Calculations on the (010) surface plane of BaN₆ in P2₁/m (t_film = 6.5 Å) with DFT-LDA (remark: doubtful: it includes the strain energy of another functional's geometry) yield a surface energy of 0.4 J/m2.
Calculations on the (001) surface plane of antiferroelectric NaCN (t_film = 19.4 Å) with MS1 (remark: doubtful: it includes the strain energy of another functional's geometry) yield a surface energy of 0.5 J/m2.
With PET-OMAD-S (machine-learned potential), we obtain for the (100) surface plane of Bi₂SSe₂ in Pnma (t_film = 11.5 Å) a surface energy of 0.2 J/m2.
With r2SCAN meta-GGA, we obtain for the (100) surface plane of α-TeO₂ in P4₁2₁2 (t_film = 9.7 Å) a surface energy of 0.5 J/m2.
With r2SCAN+SOC, we obtain for the (001) surface plane of Ta₄NbC₅ in I4/m (t_film = 6.7 Å) (remark: doubtful: it includes the strain energy of another functional's geometry) a surface energy of 1.6 J/m2.
With GGA-PBEsol, we obtain for the (100) surface plane of UCoP₂ in P4/nmm (t_film = 7.3 Å) a surface energy of 1.8 J/m2.
Calculations on the (001) surface plane of TiNbGe in I4/mmm (t_film = 14.2 Å) with HSE06 hybrid DFT (remark: doubtful: it includes the strain energy of another functional's geometry) yield a surface energy of 1.7 J/m2.
With MACE-MPA-0 (machine-learned potential), we obtain for the (100) surface of Zn2In3 in P4/mbm (3.6 Å film) a surface energy of 0.5 J/m2.
Calculations on the (001) surface plane of La₂Au₄Ag₃ in Fmmm (t_film = 21.7 Å) with HSE06 hybrid DFT (remark: doubtful: it includes the strain energy of another functional's geometry) yield a surface energy of 0.8 J/m2.
With GGA-PBEsol, we obtain for the (100) surface plane of Ba₂Sr₄Bi₃O₂ in I4/mmm (t_film = 7.6 Å) a surface energy of 0.6 J/m2.
Calculations on the (110) surface plane of SrSnS₂ in P2₁/m (t_film = 8.8 Å) with vdW-DF2 (remark: doubtful: it includes the strain energy of another functional's geometry) yield a surface energy of 0.3 J/m2.
With HSE06 hybrid DFT, we obtain for the (11-20) surface of MgHf2C in R3m (4.9 Å film) (remark: doubtful: it includes the strain energy of another functional's geometry) a surface energy of 2.2 J/m2.
With GGA-PBEsol, we obtain for the (0001) surface of MoPt3Ni3 in P63/m (8.6 Å film) a surface energy of 2.1 J/m2.
Calculations on the (100) surface plane of BeCdSe₂ in Pmn2₁ (t_film = 11.7 Å) with HISS (remark: doubtful: it includes the strain energy of another functional's geometry) yield a surface energy of 0.3 J/m2.
Calculations on the (110) surface plane of BaCaZnIn in F4̄3m (t_film = 13.9 Å) with r2SCAN meta-GGA yield a surface energy of 0.5 J/m2.
With vdW-DF3-opt1, we obtain for the (101) surface plane of VWSn in I4/mmm (t_film = 12.5 Å) (remark: doubtful: it includes the strain energy of another functional's geometry) a surface energy of 2.2 J/m2.